Simulation summary

compound	symmetry	case	method	result
rhombohedral Zn5S2SeTe2	R3m, #160	uniaxial strain ε = +1% along [1-100]	r²SCAN	energy relative to the unstrained cell 0.577 meV/atom; uniaxial stress, positive in tension 0.780 GPa
trigonal Sc2MgGeO6	P-3m1, #164	+1.6% (0001) biaxial strain, out-of-plane dimension fixed	GAM	energy relative to the unstrained cell 4.943 meV/atom; mean in-plane stress, positive in tension 4.164 GPa
Ti2PdNi3Al2	P-4m2	+3% shear strain between [001] and [100]	PET-OMat-S (machine-learned potential)	energy relative to the unstrained cell 2.978 meV/atom; shear stress 2.361 GPa
hexagonal potassium indium oxide (KInO2)	P6_3/mmc, #194	biaxially strained by +1% in the (11-20) plane	r2SCAN+D4	energy relative to the unstrained cell 1.732 meV/atom; mean in-plane stress, positive in tension 1.909 GPa
cubic magnesium mercury sulfide (Mg3HgS4)	P-43m, #215	under uniaxial strain of -2.25% in the [001] direction, other dimensions fixed	MS0	energy relative to the unstrained cell 3.069 meV/atom; uniaxial stress, positive in tension -1.755 GPa
Cd4S3Se	I4/mmm	+2% uniaxial strain along [100], other dimensions held	MACE-MPA-0 (machine-learned potential)	energy relative to the unstrained cell 2.763 meV/atom; uniaxial stress, positive in tension 1.963 GPa
Li2TaBiO6	R3	+1.5% biaxial strain in the (0001) plane, other dimensions held	MACE-MPA-0 (machine-learned potential)	energy relative to the unstrained cell 3.650 meV/atom; mean in-plane stress, positive in tension 3.273 GPa
monoclinic CoAsO4	C2/m, #12	biaxially strained by -2.4% in the (100) plane	r2SCAN+D3(BJ)	energy relative to the unstrained cell 21.20 meV/atom; mean in-plane stress, positive in tension -14.22 GPa